Computed values

With PBEsol, we obtain for Si: silicon with 2 O and 1 S added, and 1 Si removed, in charge state +2, structure bd18d5 a total energy change from the initial state of -0.66 eV.